Simulation summary

formula; system; method; shortest bond distance around Sr at the energetically preferred domain-wall site [angstrom]; Bader atomic charge of Sr in the minimum-energy configuration at the domain wall [e]; distance from Sr to its nearest bonded neighbour in the preferred domain [angstrom]; Bader charge on Sr in the energetically favored domain [e]
Sr in place of Ba at the 180° domain wall on (100) in tetragonal BaTiO3; with a and b clamped to SrTiO3, charge 0, defect at (0, 0, 0) of the non-polar parent's cell, one defect per 65 Å² of wall; r2SCAN+rVV10; 2.68; 1.63; 2.68; 1.63
substitutional strontium at the Hf site in the 180° polarization domain wall lying on (010) in Pca2_1 HfO2; defect of charge -2 at (0, 0, 0) in paraelectric parent coordinates, one per 53 Å² of wall, tetragonal pattern unreversed, polar layers unshifted; r2SCAN+rVV10; 2.26; 1.59; 2.26; 1.58